DFT results

α-KHF2 (space group I4/mcm) | r2SCAN+rVV10 | mass density: 2.51 g cm⁻³ | energy above the convex hull of competing phases: -47 meV atom⁻¹ | cohesive energy of the solid: 3.72 eV/atom; vs measured: density 2.37 g/cm³ (tetragonal, 298 K)
ScHf9Ir3Si (space group P6_3/mmc) | DFT-r2SCAN | mass density: 13.65 g cm⁻³ | energy above the convex hull of competing phases: 139 meV atom⁻¹ | cohesive energy of the solid: 6.80 eV/atom | DOS at the Fermi level: 0.93 per eV per atom
V6ReHg (space group Pm-3) | DFT-r2SCAN | mass density: 10.15 g cm⁻³ | energy above the convex hull of competing phases: 123 meV atom⁻¹ | cohesive energy of the solid: 4.54 eV/atom | DOS at the Fermi level: 0.78 per eV per atom
NaAgMoO4 (space group I212121) | DFT-r2SCAN | mass density: 4.09 g cm⁻³ | energy above the convex hull of competing phases: 43 meV atom⁻¹ | cohesive energy of the solid: 4.72 eV/atom